Compound & Space group & Case & Theory & E$_f$ [eV] \\
\hline
VMg$_5$O$_6$ & C2/m & v$_\text{Mg}^{×}$ defect (site 3 of 3), 36-atom cell, from the pure elements & r²SCAN & 2.18 \\